{"compound": "the reaction CHC* → CH* + C* on Si-terminated NbSi2(10-12)", "method": "RPBE//rev-vdW-DF2", "activation barrier from the adsorbed reactant [eV]": 1.25}
{"compound": "the reaction CNCNC* → CNC* + CN* on Ni(111)", "method": "rev-vdW-DF2", "remark": "this method missed its lab check", "activation barrier from the adsorbed reactant [eV]": 0.70}